[HSE06 hybrid DFT] wurtzite AlN (P63mc), Co on Al's site, charge +1, spin 5/2, about C3v symmetry, nucleus: Al with 4 N at 1.88 to 1.92 Å, 3.13 Å from the atom with the most spin, mean of 6 alike (remark: the isotropic part lacks core polarization): ²⁷Al principal hyperfine constant Aii (smallest in magnitude) = 0.07 MHz, intermediate-magnitude principal value of the ²⁷Al hyperfine tensor = 0.42 MHz, principal ²⁷Al hyperfine coupling of largest magnitude = 2.68 MHz